Calculated properties

When the gas-phase dissociative electron attachment e⁻ + SiF2 → SiF⁻ + F is calculated with CCSD(T)//ωB97X-D3(BJ) (remark: not checked against measurements), the reaction threshold energy from thermochemistry at 0 K is 5.79 eV.
We ran PBEsol on the band of the rock of NH2 bonded to Si (4 modes per cell) at the reacting site before the step N-H* + Hf(MeCp)2Me(OMe) → N-Hf(MeCp)2(OMe)* + CH4 on (0001) face of beta-Si3N4 carrying 6.0 NH2 sites and 6.0 NH sites per nm² (cell covering 1.5 square nanometres) (remark: such values missed their lab check in r2SCAN+rVV10) and found that its intensity-weighted average harmonic wavenumber is 864 1/cm.
When substitutional Ag on Ti sites at the (011) twin boundary in C54 TiSi2 (0.88 solute atoms per nm², with a the shortest axis and c the longest) is calculated with r2SCAN, the nearest-neighbour Ag–Si spacing (minimum) is 2.74 Å, the nearest-neighbour Ag–Ti spacing (minimum) is 3.09 Å, the Bader charge qB of the Ag impurity is -0.16 e and the increase in normal expansion over the pure, solute-free grain boundary is 0.02 Å.
When an O atom (bonded to 4 Zn; 2.38 Å from the defect) at an O vacancy holding two H (charge 0; as two H on metals; the missing O was bonded to 1 In, 1 Ga and 2 Zn; nearest metals Zn at 1.7 Å, Ga at 1.9 Å, Zn at 2.3 Å, In at 2.4 Å and Zn at 3.5 Å) in amorphous In-Ga-Zn oxide (In:Ga:Zn = 1:3:2) is calculated with HSE06 on r2SCAN geometries (remark: such values missed their lab check; a learned potential made the glass), the C_Q (e²qQ/h) of ¹⁷O is 2.85 MHz.
When one He atom in hydrogenated amorphous silicon carbonitride (SiCN:H) with 39% H (modelled as Si36N22C28H54) (at one cell's lowest site, centred 2.45 Å from the nearest atom of the undisturbed glass, closest contact He to H 2.53 Å, at rest) is calculated with r2SCAN+rVV10 (remark: the glass is a bond-switching model), the maximum guest harmonic frequency in the frozen-host approximation is 130 1/cm, the 2nd highest harmonic vibrational wavenumber of the guest in the rigid glass is 80 1/cm and the rigid-host harmonic frequency ω of guest mode 3 (in descending order of frequency) is 70 1/cm.
We ran B2GP-PLYP-D3(BJ)//ωB97X-D3(BJ) on the gas-phase ion-pair formation e⁻ + InMe(SMe) → In(SMe)⁺ + CH3⁻ + e⁻ (remark: not checked against measurements) and found that its reaction threshold energy from thermochemistry at 0 K is 8.64 eV.
When an O vacancy near the Si(001)/SiO2 boundary (model no. 2) (5.2 Å from interface 1 in a-SiO2, coordinated by 2 Si) is calculated with HSE06 (remark: one site in one model), the total spin moment in charge state 0 is 0.00 μB and the closest Si–Si distance across the vacancy at charge 0 is 2.49 Å.
When HfIrSn intermetallic (space group P-62m) (r2SCAN-relaxed structure) is calculated with HSE06, the mean Fermi velocity vF is 7.77 ×10⁵ m/s.
When a two-atom system of uncharged As and Hg in free space (lowest state found, referenced to the free atoms) is calculated with scalar-relativistic ωB97M-V (remark: not checked against measurements), the interatomic potential energy U(r) at r = 1.4 Å is 36.25 eV, the interatomic potential energy U(r) at r = 1.5 Å is 23.40 eV, the interatomic potential energy U(r) at r = 1.6 Å is 15.07 eV, the interatomic potential energy U(r) at r = 1.8 Å is 6.128 eV, the interatomic potential energy U(r) at r = 2 Å is 2.424 eV and the interatomic potential energy U(r) at r = 2.2 Å is 1.024 eV.
We ran harmonic transition-state theory on RPBE//rev-vdW-DF2 on Cl–H bond cleavage in adsorbed HCl, leaving Cl* and H*, on CoSi2(110) with mixed Co/Si termination and found that its log10 k_fwd (s⁻¹) at 200 °C is 11.7, its log10 k_fwd (s⁻¹) at 300 °C is 11.7, its log10 k_fwd (s⁻¹) at 400 °C is 11.7, its log₁₀(k_−1/s⁻¹), reverse step, per site with θ = 1 for each reacting adsorbate, T = 300 °C is 5.0 and its base-10 logarithm of the reactive sticking coefficient at 300 °C is -3.4.
When gaseous CaCl (name: calcium monochloride) is calculated with ωB97X-D3(BJ), the net atomic charge of calcium in the Hirshfeld scheme is 0.44 e, the net atomic charge of chlorine in the Hirshfeld scheme is -0.44 e, the Hirshfeld spin population on the Ca atom is 0.98 and the Hirshfeld spin population on the Cl atom is 0.02.
We ran rev-vdW-DF2//r2SCAN+rVV10 on Si(OEt)4 adsorbed on Si0.5Ge0.5(100)-(2×1), with one Cl on each dimer atom (molecularly adsorbed at 0.82 per nm²) (remark: not checked against measurements; one random arrangement of the alloy) and found that its adsorption energy, defined as E(adsorbate/surface) − E(surface) − E(free adsorbate) is -0.56 eV.
When the reaction [C6H6N]* + Ru(EtCp)2 → EtCp* + [C6H6N]Ru(EtCp) (Ru(EtCp)2 = bis(ethylcyclopentadienyl)ruthenium) at a full inhibitor layer of aniline (bound by aniline → C6H6N* + ½ H2; 5.4 per nm²) on bare copper(111) (surface cell area 1.48 nm², p = 10 Pa) is calculated with transition-state theory on rev-vdW-DF2//r2SCAN+rVV10 (remark: not checked against measurements; a surface atom is drawn up, over an unknown barrier; from a constrained structure, not a true saddle; with estimated vibrations), the kB T² d ln k/dT for the reaction from the adsorbed state at 250 °C is 2.87 eV, the common logarithm of the forward reaction rate coefficient (per second, from the adsorbed state) at 250 °C is -13.8 and the log10 of the reaction probability per surface collision at 250 °C is -29.0.
We ran ωB97M-V//ωB97X-D3(BJ) on the gas-phase dissociative electron attachment e⁻ + IrBr → Ir + Br⁻ (remark: not checked against measurements) and found that its reaction threshold energy from thermochemistry at 0 K is -0.18 eV.
We ran r2SCAN + Boltzmann transport on Si-terminated fluorite NiSi2(111) with a flat, clean surface (cut with its top layer 0.78 Å above the next (Ni) layer, primitive surface cell) (remark: this method missed its lab check on pure metals) and found that its 1 - p (0 for a specular surface) is 0.495, its (ρ − ρ_bulk)·d per surface of a thick film is 15.02 μΩ cm nm, its 1 - p, unrelaxed (0 for a specular surface) is 0.498 and its (ρ_film − ρ0)·t/2 for a thick film with two identical, totally diffuse surfaces is 30.32 μΩ cm nm.
When the reaction Si-N + NH3 → Si-NH2 + H-N of one molecule with one Si-N bond in amorphous SiBCN with 8 at.% H (Si28B24N54C8H10 model) (at one 1.84 Å bond selected for low transition-state and product energies, attacked Si coordinated by 4 N, leaving N by 3 Si, Si–N–Si angles of 108° and 129° to the breaking bond) is calculated with r2SCAN+rVV10 (remark: not checked against measurements; the glass is a bond-switching model; this glass's gap and easiest reactions may be those of defects), the pre-reaction complex (PRC) formation energy from the free gas molecule and the empty glass host is -1.41 eV.
We ran r2SCAN on substitutional Co on the Ru sublattice at an anti-phase boundary on (112) in ruthenium monoaluminide (RuAl) (space group Pm-3m) (1/2[11-1] translation, with the structure then moved off ideal parallel to the fault plane) (remark: this method probably overstates the magnetism) and found that its m_Co at the fault-plane nearest site is 1.64 μB and its magnetic moment of Co far from the fault is 0.52 μB.
We ran r2SCAN+rVV10 on Gd-doped m-ZrO2 (P21/c), 6.25 cat% Gd, with 1.56% compensating O vacancies (lattice-matched to the polar phase's (001) plane under +2% biaxial strain, own minimum-energy orientation, cation disorder from a single Zr30Gd2O63 SQS) and found that its unit-cell volume per cation site is 35.73 Å³ and its mean in-plane stress (tensile positive) is 0.0 GPa.
We ran LDA on a (111) superlattice of perovskite SrTiO3 and CaTiO3 (1 and 1 cation planes in turn, stress-free, space group Pmn21, pseudocubic axes a ≤ b ≤ c) (remark: not checked against measurements) and found that its lattice parameter a is 3.805 Å, its unit cell parameter b is 3.818 Å, its length of lattice vector c is 3.818 Å, its Vf.u. is 55.47 Å³, its mean bridging-anion bond angle between neighbouring octahedra is 159.9 deg and its maximum deviation of the cell angles from 90° is 0.3 deg.
When F on O's site in amorphous Ga-Zn oxide (Ga:Zn = 1:5) (at an O site originally bonded to Zn at 1.90 Å, Zn at 1.95 Å, Zn at 1.99 Å, Zn at 2.06 Å, Fermi level at the conduction band minimum, against ½F2 and ½O2) is calculated with r2SCAN (remark: a learned potential made the glass; not checked against measurements; one site in one model; includes a lasting rearrangement of the glass), the defect formation energy E^f[X^q] for q = -1 is 0.52 eV.
We ran r2SCAN+rVV10//rev-vdW-DF2 on HI adsorbed on W(110) (remark: the same calculation in rev-vdW-DF2 missed its lab check) and found that its energy of adsorption (negative = exothermic) is -0.99 eV.
We ran PBE0-D3(BJ)//ωB97X-D3(BJ) on the gas-phase dissociative electron attachment e⁻ + SnHEt → SnH + C2H5⁻ (remark: not checked against measurements) and found that its reaction threshold energy from thermochemistry at 0 K is 2.43 eV.
When the complex formed by Zn-site Ga and a Zn vacancy defect in zinc monoxide (ZnO) (charge 0, spin 1/2, about C1 symmetry, nucleus: Zn with 4 O at 1.92 to 2.01 Å, 2.01 Å from the atom with the most spin) is calculated with HSE06 (remark: the isotropic part lacks core polarization), the ⁶⁷Zn principal hyperfine coupling constant (smallest in magnitude) is -13.1 MHz, the middle ⁶⁷Zn A-tensor principal value (ordered by magnitude) is -19.1 MHz and the ⁶⁷Zn A-tensor principal value (largest by magnitude) is -20.2 MHz.
When gaseous Re(O)Me⁻ (quartet, anion of: methyloxorhenium) is calculated with ωB97X-D3(BJ) (remark: a ground state's spin is unsure), the r(Re-O) is 1.737 Å, the r(Re-C) is 2.101 Å and the C–Re–O angle is 127 deg.
We ran transition-state theory on rev-vdW-DF2//r2SCAN+rVV10 (no better than guessing on published processes) on the initial uptake of tricarbonyl(trimethylenemethane)ruthenium after the inhibitor benzotriazole (100 Pa; a layer with a one-molecule gap in each cell wherever it stays) on pair of bare Ru(0001) and, as its reference, amorphous SiO2 with 4.1 OH/nm² (p_precursor = 10 Pa) (remark: this method missed its lab check on sticking probabilities; first steps on ideal surfaces, not a film's selectivity; one patch of a glass that a learned potential made; the limits are for a further step that takes 1 s or no time; the reference surface relaxed to a lower form; the slab has a lower form; this approach missed its lab check on selectivity; uptake on Ru(0001) may be too high; uptake on SiO2 may be too low) and found that its log10 uptake-rate ratio, Ru(0001) over SiO2, at 350 °C (lower bound) is 12.0 and its upper bound on log10 of the uptake-rate ratio, Ru(0001) to SiO2, at 350 °C is 14.1.
We ran rev-vdW-DF2 on solid Al2(C7H16NO2)2(Me)4 (C7H16NO2 has SMILES COCCNCC(C)(C)[O-]) (molecular crystal, space group P-1, 2 formula units per primitive cell) and found that its ⟨Al–O⟩ is 1.918 Å, its ⟨Al–C⟩ is 2.002 Å, its ⟨Al–N⟩ is 2.211 Å, its shortest intermolecular hydrogen–hydrogen contact distance is 2.18 Å, its shortest intermolecular carbon–hydrogen contact distance is 2.85 Å and its shortest intermolecular oxygen–hydrogen contact distance is 2.66 Å.
When a two-atom system of uncharged Y and Cd in free space (lowest state found, referenced to the free atoms) is calculated with scalar-relativistic Hartree-Fock (remark: not checked against measurements), the interatomic potential energy U(r) at r = 2.2 Å is 3.652 eV, the interatomic potential energy U(r) at r = 2.4 Å is 2.053 eV, the interatomic potential energy U(r) at r = 2.6 Å is 1.234 eV, the interatomic potential energy U(r) at r = 2.8 Å is 0.811 eV and the interatomic potential energy U(r) at r = 3 Å is 0.493 eV.
When the gas-phase dissociation PtO(OH)2 → PtO(OH) + OH is calculated with CCSD(T)//ωB97X-D3(BJ) (remark: not checked against measurements; some of this molecule's thresholds have a large triples correction; spin-contaminated), the BDE(0 K) is 2.27 eV.
We ran r2SCAN on an O atom (bonded to 1 In, 1 Ga and 1 Zn; 3.50 Å from the defect) at interstitial H (charge +1; as a hydroxyl; nearest metals Zn at 2.4 Å, Ga at 2.5 Å, In at 2.6 Å, In at 2.7 Å and In at 2.7 Å) in non-crystalline In–Ga–Zn oxide with [In]:[Ga]:[Zn] = 2:1:1 (remark: such values missed their lab check; a learned potential made the glass) and found that its C_Q (e²qQ/h) of ¹⁷O is 2.90 MHz and its quadrupolar asymmetry parameter ηQ is 0.72.
We ran HSE06 on r2SCAN geometries on interstitial Ru in amorphous Al3O3N (energetically preferred site of each cell, arithmetic mean over cells) (remark: not checked against measurements; a learned potential made the glass) and found that its trap level Et − Ev (+3/+4) is 0.63 eV, its trap level Et − Ev (+2/+3) is 1.44 eV, its trap level Et − Ev (+1/+2) is 2.35 eV, its trap level Et − Ev (0/+1) is 3.14 eV and its trap level Et − Ev (-1/0) is 3.82 eV.
We ran LAK on r2SCAN geometries on an O atom (bonded to 1 In, 1 Ga and 1 Zn; 3.29 Å from the defect) at interstitial H (charge +1; as a hydroxyl; nearest metals Zn at 2.6 Å, In at 2.7 Å, In at 2.8 Å, Ga at 3.2 Å and Ga at 3.2 Å) in InGaZnO4 (amorphous, low density, 5.53 g/cm³) (remark: such values missed their lab check; a learned potential made the glass; includes a lasting rearrangement of the glass) and found that its C_Q (e²qQ/h) of ¹⁷O is 3.33 MHz.
When gaseous MeSO3H (name: methanesulfonic acid) is calculated with ωB97M-V//ωB97X-D3(BJ) (remark: not checked against measurements; spin-contaminated), the anion vertical detachment energy (anion consists of loosely bound fragments) is 4.04 eV.